DFT results

harmonic transition-state theory on RPBE//rev-vdW-DF2 run on MoO2Br2(ads) → MoO2Br(ads) + Br(ads) on Mo(110) at a H precoverage of 5.3 nm⁻², 1.12 nm² of surface per periodic cell (remark: it may split as it lands; may be too fast, as any rise to the separated fragments isn't counted) finished: log10 kf(200 °C) in s⁻¹ = 8.0, log10 kf(300 °C) in s⁻¹ = 8.8, log10 kf(400 °C) in s⁻¹ = 9.3
harmonic transition-state theory on RPBE//rev-vdW-DF2 run on the reaction CH3C* → CH2C* + H* on Ru(10-15) finished: log10 kf(200 °C) in s⁻¹ = 9.3, log10 kf(300 °C) in s⁻¹ = 9.8, log10 kf(400 °C) in s⁻¹ = 10.2, log₁₀(k_−1/s⁻¹), reverse step, per site with θ = 1 for each reacting adsorbate, T = 300 °C = 6.4